First-principles data

formula; system; method; remark; result
bare Ru(0001); "reaction C6H9* + H2O → BuCCH + OH* at a full inhibitor layer of 1-hexyne (bound by BuCCH → C6H9* + ½ H2; 6.3 per nm²), 1.57 nm² cell, gas at 10 Pa"; transition-state theory on r²SCAN+rVV10; "this method missed its lab check on layers' densities and losses; a higher saddle may lie on the way; a lower path may exist"; "Arrhenius activation energy of the reaction from the adsorbed state (250 °C) 1.26 eV; log10 of the prefactor of the reaction from the adsorbed state in s⁻¹ (250 °C) 9.6; log10 of the rate constant of the reaction from the adsorbed state in s⁻¹ (250 °C) -2.5; log10 of the reaction probability per collision (250 °C) -18.4"
amorphous HfO₂ with 6.7 OH/nm²; "reaction [C5H7O2]* + Hf(MeCp)2Me2 → Me* + [C5H7O2]Hf(MeCp)2Me* (Hf(MeCp)2Me2 = dimethylbis(methylcyclopentadienyl)hafnium) at a full inhibitor layer of acetylacetone (enol) (bound by Hacac + OH* → C5H7O2* + H2O; 3.3 per nm²), in-plane cell area 1.19 nm², pressure of the gas 10 Pa"; transition-state theory on HSE06-D3(BJ)//r²SCAN+rVV10; "not checked against measurements; from a constrained structure, not a true saddle; one patch of a glass that a learned potential made; with estimated vibrations"; "Arrhenius activation energy of the reaction from the adsorbed state (250 °C) 3.02 eV; log10 of the rate constant of the reaction from the adsorbed state in s⁻¹ (250 °C) -17.8; log10 of the reaction probability per collision (250 °C) -29.7"
amorphous InGaZnO₄ with 6.9 OH/nm²; reaction MoOCl4 → MoOCl3* + Cl*, in-plane cell area 1.16 nm², pressure of the gas 10 Pa; transition-state theory on ωB97M-V//r²SCAN+rVV10; "r2SCAN+rVV10 missed its lab check on sticking probabilities; a higher saddle may lie on the way; includes a rearrangement of the surface; one patch of a glass that a learned potential made; other bonds change too; the adsorbed molecule has a nearly broken bond; the slab has a lower form"; "Arrhenius activation energy of the reaction from the adsorbed state (250 °C) 0.52 eV; log10 of the rate constant of the reaction from the adsorbed state in s⁻¹ (250 °C) 6.8; log10 of the forward rate per site in s⁻¹, ignoring the reverse reaction (250 °C) 4.2"
clean (100)-oriented TiN surface; "reaction [CH2O3S]H* + RuO4 → [CH2O3S]ORuO2(OH)* at a full inhibitor layer of methanesulfonic acid (bound by MeSO3H → CH3SO3* + ½ H2; 5.6 per nm²), in-plane cell area 1.78 nm², pressure of the gas 10 Pa"; transition-state theory on rev-vdW-DF2//r²SCAN+rVV10; "not checked against measurements; an unconfirmed saddle; its electronic state is in doubt; the adsorbed precursor is ionized, so this holds only at about one per cell; with estimated vibrations"; "Arrhenius activation energy of the reaction from the adsorbed state (250 °C) 1.55 eV; log10 of the rate constant of the reaction from the adsorbed state in s⁻¹ (250 °C) -4.1"